DFT results

According to DD-PBE0 on HSE06 geometries, S incorporated on the O sublattice (S_{O}) in cassiterite (SnO2) (charge +1, spin 1/2, about C2v symmetry, nucleus: Sn with 6 O at 2.06 to 2.10 Å, 3.75 Å from the atom with the most spin, mean of 2 alike) (remark: this charge is never the stable one; the isotropic part lacks core polarization) has a Fermi contact term of the ¹¹⁹Sn hyperfine interaction of 15.9 MHz and an anisotropic ¹¹⁹Sn hyperfine coupling constant b (A∥ = a + 2b) of -0.30 MHz.